Calculated properties

With mTASK, we obtain for Rb₂SiH₆ [No. 225] (-2% (111) biaxial strain) a conduction-band effective mass of 0.48 m_0.
Calculations on Ag₂CdSiSe₃Te [No. 8] with GGA-PBEsol (remark: doubtful: the gap is so narrow that the bands may be inverted) yield a conduction-band effective mass of 0.06 m_0.
Calculations on BaHSeI [P63mc] (on the lattice of BaHSI) with MS-B86bl yield a conduction-band effective mass of 0.81 m_0.
With GGA-PBEsol, we obtain for AuSb₃O₆ [No. 10] (under 5 GPa) a conduction-band effective mass of 1.10 m_0.
With HSE, we obtain for In₄AlP₂Sb₃ [No. 5] (+1.8% shear, axes [001] and [010]) a conduction-band effective mass of 0.06 m_0.
Calculations on Ba2BiSb3S8 [Cm] with r2SCAN+D3(BJ) yield a conduction-band effective mass of 0.29 m_0.
With DFT-LDA, we obtain for ZrTeFI [R3m] a conduction-band effective mass of 0.92 m_0.
Calculations on AsF₄ [No. 1] with r2SCAN+D3(BJ) yield a conduction-band effective mass of 1.46 m_0.
With GGA-PBEsol, we obtain for Al₅GaN₅As [No. 1] (-2.4% (001) biaxial strain) a conduction-band effective mass of 0.25 m_0.
Calculations on MgGa₂Se₂S₂ [No. 5] with DFT-LDA yield a conduction-band effective mass of 0.16 m_0.
With GGA-PBEsol, we obtain for Ba₂HfZrF₁₂ [No. 21] (+0.5% (100) biaxial strain) (remark: doubtful: two programs disagree under PBEsol) a conduction-band effective mass of 8.15 m_0.
With rVV10, we obtain for monoclinic CBr4 [C2/c] a conduction-band effective mass of 2.71 m_0.
With DFT-LDA, we obtain for C2H4O2SSe [Pc] (at 4.5 GPa) a conduction-band effective mass of 0.82 m_0.
Calculations on CH3Cl3Sn [Pnma] (+3.6% shear strain between [001] and [010]) with r2SCAN+D3(BJ) yield a conduction-band effective mass of 0.74 m_0.
Calculations on N-niobia (+1.5% (100) biaxial strain) with GGA-PBEsol yield a conduction-band effective mass of 0.63 m_0. In the lab, Nb2O5 (α) shows an electron mass of 4 m_e (oxygen-deficient, n-type, Seebeck effect).
Calculations on Ba2PdS [R-3m] with r²SCAN yield a conduction-band effective mass of 0.34 m_0.